Within DD-PBE0 on HSE06 geometries, a complex of a Ga substitutional on Al and a Li substitutional on Al (Ga_Al–Li_Al) in AlN (aluminum nitride) (charge -1, spin 1/2, about Cs symmetry, nucleus: N with 4 Al at 1.89 to 1.91 Å, 2.88 Å from the atom with the most spin, mean of 2 alike) is found to have a ¹⁴N isotropic hyperfine coupling constant of 3.80 MHz, a ¹⁴N anisotropic hyperfine constant b (A∥ = a + 2b) of 2.45 MHz, a ¹⁴N nuclear quadrupole coupling constant of 0.18 MHz and a local spin population from Voronoi analysis of 0.042 electrons. Within DD-PBE0 on HSE06 geometries, Cd on Ga's site next to In on Ga's site in wurtzite GaN [P63mc] (charge 0, spin 1/2, about Cs symmetry, nucleus: N with 3 Ga at 1.94 to 1.95 Å and 1 Cd at 2.25 Å, with the most spin) is found to have a ¹⁴N isotropic hyperfine coupling constant of 16.8 MHz, a ¹⁴N anisotropic hyperfine constant b (A∥ = a + 2b) of 23.2 MHz, a ¹⁴N nuclear quadrupole coupling constant of 2.96 MHz and a local spin population from Voronoi analysis of 0.472 electrons. Within PBEsol on HSE06 geometries, a complex of a C substitutional on N and a Si substitutional on B (C_N–Si_B) in c-boron nitride (charge +1, spin 1/2, about C3v symmetry, nucleus: N with 3 B at 1.57 Å and 1 Si at 1.69 Å, 2.81 Å from the atom with the most spin, mean of 3 alike) (remark: probably depends on the cell's size) is found to have a ¹⁴N isotropic hyperfine coupling constant of 0.71 MHz, a ¹⁴N anisotropic hyperfine constant b (A∥ = a + 2b) of 1.28 MHz, a ¹⁴N nuclear quadrupole coupling constant of -0.84 MHz and a local spin population from Voronoi analysis of 0.019 electrons.